First-principles data

[DFT (r2SCAN)] H incorporated interstitially at a (110) twin boundary (TB) in MnP-type NiSi, 1.47 solutes per nm² of boundary (remark: not checked against measurements): segregation energy relative to the equivalent site in bulk NiSi (negative if bound), most stable site = -0.06 eV